Q: What does DFT (LDA) give for CsHI2 (I4/mcm)?
A: The θ_D^el is 104.0 K.

Task: estimate the r²SCANh result for Al2Cd3S5Se (R3, no. 146) (at the lattice parameters of Zn3Al2S5Se).
Answer: computed direct band gap 3.213 eV